Mn-Fe-Al-Sn compound MnFeAl2Sn2 (P-4m2), (001) biaxial strain, ε = -1.2% / r2SCAN+rVV10 / DOS near EF (about ±0.2 eV): 0.515 states/eV per atom / spin polarization P close to the Fermi level: -28.34 % / highest spin moment of any atom: 2.956 Bohr magnetons
titanium niobium nitride (Ti4NbN5) (R-3m), uniaxial [0001] strain of -1.6% / WC / DOS near EF (about ±0.2 eV): 0.428 states/eV per atom
titanium gallium oxide (TiGa3O6) (R3) / DFT-PBE / DOS near EF (about ±0.2 eV): 0.405 states/eV per atom / spin polarization P close to the Fermi level: 93.97 % / highest spin moment of any atom: 0.746 Bohr magnetons
Nb2PdS4Se2, sheet / DFT-r2SCAN / DOS near EF (about ±0.2 eV): 0.147 states/eV per atom
Ta2Nb2C3Si (R3m) / DFT-r2SCAN / DOS near EF (about ±0.2 eV): 0.505 states/eV per atom
HS (Fm-3m) / DFT-r2SCAN / DOS near EF (about ±0.2 eV): 0.446 states/eV per atom / mean Fermi speed: 9.049 10⁵ m/s
Li2RhGa (F-43m), -1.5% biaxial strain in the (001) plane / DFT (LDA) / DOS near EF (about ±0.2 eV): 0.323 states/eV per atom / mean Fermi speed: 7.798 10⁵ m/s
lithium gallium ditelluride (R3m) / DFT-PBEsol (remark: doubtful) / DOS near EF (about ±0.2 eV): 0.053 states/eV per atom
gallium aluminum antimonide (GaAl3Sb4) (Pmm2), at a pressure of 8 GPa / DFT (LDA) (remark: doubtful: the k-mesh, or the interpolation on it, may be too coarse) / DOS near EF (about ±0.2 eV): 0.440 states/eV per atom
manganese platinum arsenide (MnPtAs) (P42/mmc) / revTPSS / DOS near EF (about ±0.2 eV): 0.411 states/eV per atom / spin polarization P close to the Fermi level: -5.84 % / highest spin moment of any atom: 4.091 Bohr magnetons
TaAs (P-62m) / DFT-PBEsol / DOS near EF (about ±0.2 eV): 0.383 states/eV per atom
C2NbSi (P63mc) / DFT-PBEsol / DOS near EF (about ±0.2 eV): 0.410 states/eV per atom